Simulation summary

formula; case; functional; remark; result
amorphous InGaZnO_x (In/Ga/Zn molar ratio 4/1/1); "H atom (neighbours In at 1.83 Å (which has 4 O), Zn at 2.11 Å (4 O); nearest O at 2.58 and 2.59 Å) at interstitial H (charge -1; as H on metal; nearest metals In at 1.8 Å, Zn at 2.1 Å, In at 2.6 Å, Zn at 2.8 Å and In at 3.0 Å)"; LAK on r2SCAN geometries; "such values missed their lab check, which had only other elements; a learned potential made the glass; usually not the lowest form at this charge"; "NQCC C_Q for ²H 0.052 MHz; electric-field-gradient (EFG) asymmetry η 0.14"
SnF4(001) slab; reaction Sn(py)* + 4 F* → Sn vacancy + SnF4(py)(g) (py = pyridine) at a top Sn atom (originally bonded to 6 F), 1.65 nm² cell; RPBE//r2SCAN+rVV10; not checked against measurements; energy to desorb the etch product 1.87 eV